Simulation summary

When an O atom (bonded to 1 In, 1 Ga and 1 Zn; 1.94 Å from the defect) at interstitial H (charge -1; as a hydroxyl; nearest metals Ga at 2.4 Å, In at 2.8 Å, In at 2.8 Å, Ga at 2.9 Å and Zn at 2.9 Å) in amorphous InGaZnO4 of low density (5.53 g/cm³) is calculated with DFT-r2SCAN (remark: such values missed their lab check; a learned potential made the glass; it may ionize in a larger cell; metals trap two of the electrons, and in HSE06 such forms are almost never as stable as charge +1; includes a lasting rearrangement of the glass), the ¹⁷O quadrupole coupling constant (C_Q) is 4.82 MHz and the η_Q is 0.21.